First-principles data

Pt₂B, film with its surfaces parallel to the (010) planes, ca. 8 Å thick, outermost platinum exchanged for palladium
functional: HSE06
calculated band gap: 0.00 eV

TiW2NbO8 (Cmm2)
functional: PBEsol
formation energy from the elements: -2.40 eV atom⁻¹

SnS (P212121), (001) surface, 19.4 Å film
functional: HISS
conduction band minimum below the vacuum level: 3.56 eV
experiment: SnS (Pnma): electron affinity 3.65 eV (single crystal, 300 K, XPS and IPES)

tetragonal SrMg₂Ag₄ (100) surface (I4/mmm, No. 139), film 10.7 angstroms in thickness
functional: r2SCAN+SOC
remark: doubtful: it includes the strain energy of another functional's geometry
specific surface energy: 0.98 J m-2

tetragonal LiIn₅S₄Se₄ (P4̄2m, No. 111)
functional: r2SCAN
remark: doubtful
harmonic average of the effective mass of holes over crystal directions: 0.540 m₀

trigonal La₂Pt₃NiIn₂ (112̄0) surface (P3m1, No. 156), film 4.6 angstroms in thickness
functional: PET-OMat-S (machine-learned potential)
specific surface energy: 0.82 J m-2

aluminate sodalite Cd₄Al₆O₁₂S, neutral oxygen vacancy, pure-element reservoirs, 46-atom supercell
functional: MS1
remark: doubtful: it includes the strain energy of another functional's geometry
E_f: 5.43 eV

orthorhombic CoCrFeO₄ (Imma, No. 74), nickel substitutional on iron, site fraction 1/4
functional: PBEsol
remark: not the ground state
mean density of states in a window of roughly ±0.4 eV centred on E_F: 0.690 states/eV per atom
spin polarization near the Fermi level: -24.95 %
net spin magnetisation per cell: 25.82 Bohr magnetons
maximum site-projected spin moment: 3.353 Bohr magnetons